Li3H3N2 in Pm by DFT (PBEsol) -> heat of formation -0.53 eV/atom
ScVF6 in Fm-3m by r²SCAN+SOC -> net spin moment 0.25 μ_B/atom
TaTiMn4 in F-43m by DFT (PBEsol) -> net spin moment 0.32 μ_B/atom
TiAu2Zn in Fm-3m by WC -> computed energy band gap 0.00 eV
ordered Mg0.25Zn0.75Te in Pm by DFT (PBEsol) -> heat of formation -0.49 eV/atom
Ni3Sb in I4/mmm by PET-OMat-S (machine-learned potential) -> C44 60.54 GPa, ν_H 0.377, longitudinal acoustic velocity (polycrystalline average) 4.829 km s⁻¹, transverse acoustic velocity v_T in polycrystalline form 2.147 km s⁻¹, Debye temperature from elastic constants 307.7 K
HfSnGe2O8 in Pmmm by DFT (r2SCAN) -> volume 10.8 Å³/atom
SrMgAu2Zn2 in P-3m1 by DFT (r2SCAN) -> volume 21.1 Å³/atom
MgAuAgIn in F-43m, constrained to the MgIrAgIn lattice by hybrid DFT (HSE06) -> DOS within ~0.2 eV of E_F 0.164 states/eV per atom, mean Fermi speed 17.05 10⁵ m/s
Mn2SnSe4 in Cmmm by DFT (PBEsol) (remark: without LO-TO splitting) -> highest Γ-point phonon frequency 223 cm⁻¹
MgCrBr6 in R-3 by DFT (PBEsol) -> softest optical mode frequency at q = 0 (negative if unstable) 69.32 cm⁻¹
K2Li4BiSb in Pmm2, -2.25% uniaxial strain along [001] by MACE-MPA-0 (machine-learned potential) -> energy relative to the unstrained structure 0.629 meV atom⁻¹, uniaxial stress (tension positive) -0.316 GPa
CaGa2Si2 in P-3m1 by DFT (PBEsol) (remark: without LO-TO splitting) -> highest Γ-point phonon frequency 324 cm⁻¹
Sc6Al2CO in Fm-3m by DFT (PBEsol) -> heat of formation -1.12 eV/atom
InGaPAs in Pmm2 by r²SCAN+D4 -> heat of formation -0.40 eV/atom
InGaB2N4 in I-42m by DFT (PBEsol) -> transverse acoustic velocity v_T in polycrystalline form 4.845 km s⁻¹, Debye temperature from elastic constants 766.6 K